Calculated properties

## N at the Σ5 (310)[001] symmetric tilt grain boundary in bcc W, one solute atom per 0.79 nm²
r²SCAN results
remark: this method missed its lab check
E_seg at the most stable segregation site, relative to an interstitial site in bulk W (negative if bound): -2.39 eV